DFT results

| Formula | Case | Functional | Remark | Result |
|---|---|---|---|---|
| aqueous oxidation of the Si-Si bond of SiF-Si across the dimer of a nine-atom cage cut from Si(100) and capped with H (a cluster model of silicon) by HO2⁻ | 3 further explicit waters, etchant at 1 mol/L, multistep oxidation | ωB97M-V/SMD//B3LYP-D4 | this method missed its lab check | ΔE‡_elec(gas) contribution to ΔG‡ (25 °C) 110.0 kJ mol⁻¹; continuum solvation correction ΔΔG_solv to the free-energy barrier at 25 °C -51.6 kJ mol⁻¹; ZPE contribution to ΔG‡ at 25 °C -7.9 kJ mol⁻¹; thermal enthalpy part of the Gibbs energy barrier at 25 °C -1.9 kJ mol⁻¹; -TΔS term in the Gibbs free energy barrier at 25 °C 4.4 kJ mol⁻¹ |
| HF* → F* + H* on Si-terminated Mo3Si(110) | - | rev-vdW-DF2 | this method missed its lab check | intrinsic activation energy of the surface step, from the adsorbed reactant 0.36 eV; apparent activation energy relative to the gas-phase reactant 0.12 eV |
| wurtzite-structure GaN containing 16.7 at.% calcium and 16.7 at.% titanium relative to total cations | (0001) film at 0% biaxial strain, one quasi-random Ga32Ca8Ti8N48 cell, single domain | r²SCAN | not checked against measurements | piezoelectric modulus e33 1.05 C/m2; piezoelectric modulus e31 -0.45 C/m2; piezoelectric modulus e15 -0.25 C/m2; effective piezoelectric stress coefficient e31,f of a clamped film -0.92 C/m2 |
| hydroxylated monoclinic HfO2(-111) with terminal and bridging OH densities of 2.3 and 2.3 nm⁻² respectively | band of the O-H stretch of OH bonded to Hf (one mode per cell) at the reacting site before the step OH* + aniline → NHPh* + H2O, 1.3 nm² cell | r2SCAN+rVV10 | not checked against measurements | per-cell infrared absorption intensity for light polarized normal to the surface 13 km/mol |